Simulation summary

crystal; symmetry; system; theory; remark; result
Si0.5Ge0.5(100)-(2×1):H with one H per dimer atom; -; "surface Ge atom (bonded to H and 2 Ge, and to Si of the adsorbate; 0.1 Å above the adsorbate-free surface's top heavy atom) beside reacted SiF2 (inserted into a surface Ge-Si bond), coverage 0.82 per nm²"; r2SCAN+rVV10; "one random arrangement of the alloy; other products may be lower"; "bonded Ge–H distance 1.54 Å; shortest Ge–Ge bond 2.43 Å; Ge-Ge bond length (max) 2.44 Å; substrate–adsorbate bond distance d(Ge–Si) 2.37 Å"
arsenic-doped SnO2 (space group P42/mnm) with 4.17% of the tin substituted (1.1×10²¹ dopant atoms/cm³); -; periodic array of neutral dopants, at the undoped r2SCAN lattice, no spin-orbit coupling; TASK on r2SCAN geometries; the same calculation in HSE06 missed its lab check; "m*_opt ∥ c (undoped host, rigid bands, same n) 0.366 m0; m_opt,⊥c (undoped host, RBA, matched electron concentration) 0.442 m0"
gaseous MoCpMe(CO); -; name: carbonyl(cyclopentadienyl)(methyl)molybdenum; binary-encounter-Bethe (BEB) theory on Hartree-Fock orbitals with an ωB97M-V threshold; "not checked against measurements; Hartree-Fock's electronic state may differ from DFT's; a ground state's spin is unsure"; "50 eV total electron ionisation (EI) cross-section 19.8 Å²; 70 eV total electron ionisation (EI) cross-section 21.1 Å²; 100 eV total electron ionisation (EI) cross-section 20.7 Å²; 200 eV total electron ionisation (EI) cross-section 16.6 Å²; 500 eV total electron ionisation (EI) cross-section 9.84 Å²; 1000 eV total electron ionisation (EI) cross-section 5.99 Å²"
surface dissociation step Al(CH3)2ClF* + * → Al(CH3)2Cl* + F* on Al/Ir-terminated IrAl(110); -; -; rev-vdW-DF2; this method missed its lab check; E_TS − E_IS, with the adsorbed reactant as initial state 1.03 eV
monoclinic HfO2; P21/c; Mg on Hf's site next to a vacancy of O, in its lowest form at each charge; DD-r2SCAN; "a doubtful electronic state; not checked against measurements"; "charge-state -1 relaxation volume, Fermi level pinned to the valence band edge 0.3 Å3; relaxation volume for q = -1, E_F at the CBM -1.0 Å3"
tetragonal (P42/nmc) ZrO2 with Sc on 6.25% of the cation sites and compensating vacancies on 1.56% of the O sites; -; clamped to the polar phase's (111) plane at +1% biaxial strain, in its own lowest orientation, one quasi-random Zr30Sc2O63 cell; DFT (LDA); the same calculation in r2SCAN+rVV10 missed its lab check; energy relative to the polar o-phase (Pca2_1) film -2.1 meV per formula unit
amorphous Si2N2O; -; reaction Si-O + H2 → Si-H + H-O of one molecule with one Si-O bond, at one 1.6 Å bond picked as typical, with the attacked Si bonded to 3 O and 1 N, and the leaving O to 2 Si at an angle of 145° to the bond; PBE0-D3(BJ) on r2SCAN+rVV10 geometries; a learned potential made the glass; "theoretical Γ-point band gap of the cell before the molecule is introduced 4.96 eV; theoretical Γ-point band gap of the supercell in the pre-reaction complex 4.99 eV"
uncovered Ru(0001) surface; -; reaction H2 → H* + H* (dissociative adsorption), 1.01 nm² cell; r2SCAN+rVV10; this method missed its lab check on barriers; "E_a from the adsorbed state 0.02 eV; apparent activation energy (TS relative to the separated reactants) -0.66 eV; barrier for the reverse reaction 0.71 eV"
F⁻-promoted Si–O bond hydrolysis of the SiO2 cluster model Si(OH)2F-OSiH3 in water; -; 3 further explicit waters, etchant at 1 mol/L, associative path; ωB97M-V/C-PCM//B3LYP-D4; "this method missed its lab check; the change with temperature is unreliable"; log10 of the pseudo-first-order Eyring rate constant per bond in s⁻¹ at 80 °C and 1 mol/L etchant 5.8
amorphous InGaZnO4 of low density (5.24 g/cm³); -; "O atom (bonded to 1 In, 1 Ga and 1 Zn; 3.14 Å from the defect) at interstitial H (charge +1; as a hydroxyl; nearest metals Ga at 2.4 Å, In at 2.6 Å, Zn at 3.2 Å, Zn at 3.4 Å and Ga at 3.8 Å)"; DFT (r2SCAN); "not checked against measurements; a learned potential made the glass; the structure isn't a minimum in HSE06; without the cell's charged background, about 0.2 eV higher per unit of positive charge; with the core hole its sign may differ"; "initial-state O 1s core-level shift (CLS) from the mean O binding energy in the defect-free film -0.20 eV; initial-state chemical shift of the O 1s XPS binding energy from the same atom's defect-free value 0.00 eV"
rutile TiO2; -; (101) film at +2% biaxial strain, space group P1, the ideal rutile cell's axes; DFT (LDA); "the same calculation in r2SCAN+rVV10 missed its lab check; its symmetry isn't settled; r2SCAN+rVV10 missed a lab check of how strain shifts anatase's soft mode; undoped rutile TiO2 comes out much too soft"; "soft-mode frequency (E ∥ a) 67 cm^-1; soft-mode frequency (E ∥ b) 78 cm^-1; soft-mode frequency (E ∥ c) 67 cm^-1; soft-mode fraction of the ionic dielectric tensor component ε_ion,aa 0.14; fractional soft-mode contribution to ε_ion along b 0.33; ratio of the soft-mode dielectric strength to the ionic permittivity along c 0.19"
diamond cubic Si; Fd-3m; interstitial Fe next to interstitial H, net spin 2 μB at charge +1 and 3 μB at charge 0, in a metastable form at charge 0; hybrid DFT (HSE06); "one vibration describes it poorly; such values missed their lab check"; "HR factor, q = +1, starting at the q = 0 geometry 12; effective phonon frequency ħΩ for charge state +1 in the +1/0 configuration coordinate diagram 44 meV; effective phonon frequency ħΩ for charge state 0 in the +1/0 configuration coordinate diagram 29 meV; free-to-bound emission linewidth at 0 K (hole capture in charge state 0) 0.14 eV"
scandium-doped Hf0.5Zr0.5O2 in the polar Pca2_1 phase, Sc on 6.25% of cation sites with compensating V_O on 1.56% of O sites; -; (001) film at -1% biaxial strain, one quasi-random Hf15Zr15Sc2O63 cell, uniform polarization reversal with the polar and spacer layers swapping roles; r2SCAN+rVV10; -; "mean anion travel with respect to the cation sublattice 0.553 Å; average dynamical charge per anion along the switching path -2.00 e"
alpha-quartz SiO2; P3221; Be on Si's site, net spin 1 μB at charge -1 and 0 μB at charge -2; HISS; such values missed their lab check; "Franck–Condon relaxation energy in charge state -1 after a vertical transition from charge state -2 1.28 eV; HR factor, q = -1, starting at the q = -2 geometry 30; effective phonon frequency ħΩ for charge state -1 in the -1/-2 configuration coordinate diagram 34 meV; Franck–Condon relaxation energy in charge state -2 after a vertical transition from charge state -1 1.90 eV; HR factor, q = -2, starting at the q = -1 geometry 42; effective phonon frequency ħΩ for charge state -2 in the -1/-2 configuration coordinate diagram 40 meV"
amorphous In-Ga-Zn-O (In:Ga:Zn = 10:1:1); -; "In atom (bonded to 5 O; 3.59 Å from the defect) at an O vacancy (charge +2; the missing O was bonded to 2 In and 1 Ga; nearest metals In at 2.0 Å, In at 2.2 Å, Ga at 2.3 Å, In at 3.6 Å and Zn at 3.8 Å)"; LAK on r2SCAN geometries; "such values missed their lab check, which had only other elements; a learned potential made the glass; includes a lasting rearrangement of the glass"; ¹¹⁵In quadrupolar coupling constant C_Q -119 MHz
aqueous [MnF2(H2O)4]⁺; -; octahedral, quintet; ωB97M-V/SMD//B3LYP-D4 with no outer waters; -; "IAO partial charge of Mn 1.77 e; average intrinsic atomic orbital (IAO) charge per F ligand -0.64 e; mean IAO partial charge on the H₂O ligands 0.13 e; IAO charge on the most positive H 0.441 e; atomic spin population of manganese 3.79"
reaction W(CO)6(g) + 2 SiH3N(CH3)2(g) → WSi2(s) + 2 HN(CH3)2(g) + 6 CO(g) + 2 H2(g); -; -; ωB97M(2) with measured sublimation enthalpies and rev-vdW-DF2's formation energy of the solid; the same calculation in ωB97M-V missed its lab check; ΔH_r at 298 K 2.77 eV
the aqueous cleavage of the Si-O bond of Si(OH)3-OB(OH)2 (a cluster model of borosilicate glass) by OH⁻; -; 3 further explicit waters, etchant at 1 mol/L, associative path; DLPNO-CCSD(T)/CBS//B3LYP-D4 plus ωB97M-V/SMD solvation; "this method missed its lab check; the change with temperature is unreliable"; log10 of the pseudo-first-order Eyring rate constant per bond in s⁻¹ at 80 °C and 1 mol/L etchant 3.9
Si–O bond cleavage in Si(OSiH3)(OH)F-OSiH3 (a cluster model of SiO2) by OH⁻ in aqueous solution; -; 3 further explicit waters, etchant at 1 mol/L, associative path; ωB97M-V/C-PCM//B3LYP-D4; this method missed its lab check; "ΔG‡(25 °C, largest rise from reactants or any earlier minimum) 53.9 kJ mol⁻¹; log10 of the pseudo-first-order Eyring rate constant per bond in s⁻¹ at 25 °C and 1 mol/L etchant 3.3"
Al0.67Sc0.33N (wurtzite), Ca content 2.08% and Ti content 2.08% of cation sites; -; stress-free, one quasi-random Al30Sc16TiCaN48 cell; r2SCAN+rVV10; not checked against measurements; "unit-cell dimension a 3.283 Å; c-axis length 4.992 Å"
NiI2 adsorbed on Ni(111); -; -; detailed balance with unit sticking on optB88-vdW//rev-vdW-DF2; the same calculation in rev-vdW-DF2 missed its lab check on binding energies; "base-10 logarithm of the desorption rate constant in s⁻¹ at 200 °C -24.9; base-10 logarithm of the desorption rate constant in s⁻¹ at 300 °C -17.6; base-10 logarithm of the desorption rate constant in s⁻¹ at 400 °C -12.4"
free pair of neutral rhodium and indium atoms; -; lowest electronic state found, head-on collision, by centre-of-mass energy; scalar-relativistic Hartree-Fock; not checked against measurements; distance of closest approach at 3000 eV 0.509 Å
amorphous In-Ga-Zn oxide (In:Ga:Zn = 1:2:1); -; "Ga atom (bonded to 4 O; 2.65 Å from the defect) at interstitial H (charge +1; as a hydroxyl; nearest metals Ga at 2.4 Å, Ga at 2.4 Å, Zn at 2.4 Å, Ga at 2.7 Å and Zn at 2.8 Å)"; LAK on r2SCAN geometries; "such values missed their lab check; a learned potential made the glass"; nuclear quadrupole coupling constant C_Q of ⁷¹Ga 16.2 MHz
bare TiN(100) vs. a-SiO2, σ(OH) = 4.1 nm⁻²; -; "initial uptake of (1-ethyl-1,4-cyclohexadiene)(ethylbenzene)ruthenium after the inhibitor butanethiol (100 Pa; a full layer wherever it stays), precursor at 10 Pa"; transition-state theory on optB88-vdW//r2SCAN+rVV10 (no better than guessing on published processes); "r2SCAN+rVV10 missed its lab check on sticking probabilities; first steps on ideal surfaces, not a film's selectivity; one patch of a glass that a learned potential made; the reference surface relaxed to a lower form; the slab has a lower form; this approach missed its lab check on selectivity; uptake on SiO2 is rough; uptake on TiN(100) may be too low"; orders of magnitude in uptake-rate ratio, TiN(100) over SiO2, at 150 °C -75.5
wurtzite gallium nitride; #186; iron interstitial defect, charge +3, spin 5/2, about C3v symmetry, nucleus: Fe with 3 N at 1.94 Å and 6 Ga at 2.43 to 2.54 Å, part of the defect and with the most spin; PBEsol on HSE06 geometries; "transition-metal guests' couplings missed their lab check; the orbital term is left out, and may be large"; "A_iso(⁵⁷Fe) -9.99 MHz; axial component T of the ⁵⁷Fe hyperfine tensor (A∥ = a_iso + 2T) -0.63 MHz"
free pair of neutral helium and selenium atoms; -; lowest electronic state found, relative to the separate atoms; scalar-relativistic PBE0; not checked against measurements; "interaction energy ΔE_int at 0.3 Å 568.8 eV; interaction energy ΔE_int at 0.35 Å 397.5 eV; interaction energy ΔE_int at 0.4 Å 289.9 eV; interaction energy ΔE_int at 0.45 Å 217.2 eV; interaction energy ΔE_int at 0.5 Å 164.9 eV; interaction energy ΔE_int at 0.6 Å 95.98 eV"
zincblende indium arsenide; #216; germanium substituting for arsenic, charge -1, no free-carrier scattering, 1e20 defects/cm³; HSE06 (partly with r2SCAN force constants) + T-matrix and Boltzmann transport; "the same calculation in r2SCAN missed its lab check on dopants that give free carriers; the defect's scattering is probably a little low; the change in the bonds probably reaches beyond the atoms calculated"; "average phonon-defect scattering rate at 0.5 THz 0.0064 ns⁻¹; average phonon-defect scattering rate at 1 THz 0.22 ns⁻¹; average phonon-defect scattering rate at 1.5 THz 9.9 ns⁻¹; average phonon-defect scattering rate at 2 THz 9.4 ns⁻¹"
InCp adsorbed on hydroxylated bixbyite In2O3(111), with 3.4 bridging OH per nm²; -; coverage 0.56 per nm², intact; r2SCAN+rVV10; -; "shortest non-bonded adsorbate C to surface In distance 2.98 Å; largest Δr(In–C) upon adsorption 0.012 Å"
product adduct in the gas-phase ligand-exchange reaction of SiF4 with AlH(CH3)2 to give SiHF3 and Al(CH3)2F; -; singlet; PW6B95-D3(BJ)//ωB97X-D3(BJ); not checked against measurements; 298 K enthalpy referenced to the isolated reactants -93.7 kJ mol⁻¹
amorphous In-Ga-O with In:Ga = 3:1; -; hydroxyl's O at interstitial H (charge +1); LAK with a full core hole on r2SCAN geometries; "such values missed their lab check; a learned potential made the glass; some sites aren't minima in HSE06; some sites include a lasting rearrangement of the glass"; "shift in the centre of gravity of the O K-edge absorption with respect to the same atom in the absence of the defect, mean across 16 sites 1.00 eV; shift in the center of gravity of the O K-edge absorption spectrum relative to the same atom in the defect-free structure, lowest value among 16 sites 0.69 eV; maximum signed shift among 16 sites of the O K-edge NEXAFS centroid from that of the same atom in the defect-free cell 1.51 eV; 1σ spread in the O K-edge centroid shift across 16 sites 0.23 eV; change in centroid energy of an atom's O K-edge absorption on introducing the defect, averaged over the 4 sites with a first coordination shell of 2 In and 1 Ga 0.96 eV; shift of the centroid of the O K-edge absorption (relative to the same atom without the defect, mean over the 9 sites where it's bonded to 3 In) 1.03 eV"
phosphorus-doped oxide (PSG) with 1 P per 8 Si (Si32P4O74 cell); -; one N2 molecule, at one cell's lowest site, centred 2.73 Å from the nearest atom of the undisturbed glass, closest contact N to O 2.74 Å; rev-vdW-DF2 on r2SCAN+rVV10 geometries; "not checked against measurements; the glass is a bond-switching model"; solution energy (relative to the free gas, negative if bound) -0.11 eV
monoclinic zirconia; #14; carbon substituting for oxygen neighboring aluminum substituting for zirconium, charge +3, at a 3-fold site of O, C1 symmetry, local vibrational mode: the highest of 3, mainly a stretch of O-C; HSE06 at r2SCAN's lattice; its lab check passed, but had no case like this; harmonic wavenumber 1525 cm^-1